First-principles data

HSE06 on r²SCAN geometries predicts that the 96 O atoms in InGaZnO4 quenched into the amorphous state at 270 K ps⁻¹ (quenched structure 8, no defects) (remark: such values missed their lab check; a learned potential made the glass) has a site-averaged absolute value of C_Q for ¹⁷O (all O sites) of 3.94 MHz, a mean absolute ¹⁷O C_Q of the 53 OM3 sites (M = metal) of 4.81 MHz and a mean absolute ¹⁷O C_Q of the 42 OM4 sites (M = metal) of 2.84 MHz.